Simulation summary

[DFT-PBEsol] BeNaAgSiSe4 (#82), -0.8% uniaxial strain along [110]: calculated Eg = 1.5 eV
[HISS] MoCoPt2 (#63): calculated Eg = 0.0 eV
[vdW-DF3-opt1] Rh2CuAl3 (#123): calculated Eg = 0.0 eV
[HSE12s] BaSrBi2O2Te3 (Cm): calculated Eg = 1.6 eV
[hybrid DFT (HSE06)] ordered Hg0.5Zn0.5S0.5Se0.5 (#156): calculated Eg = 0.8 eV
[B3PW91] beta-Ga2O3 (#12), +2.4% biaxial strain in the (100) plane: calculated Eg = 4.2 eV; vs measured: unstrained Ga2O3 (β, C2/m): band gap = 4.7 eV
[DD-RSH-CAM+SOC] ordered Mg0.25Zn0.75S0.75Se0.25 (#8): calculated Eg = 3.8 eV
[evGW0@r²SCAN] MgV2O6 (C2/m), -3.6% uniaxial strain along [100] (remark: doubtful: a label or description may not fit the structure that was computed): calculated Eg = 5.5 eV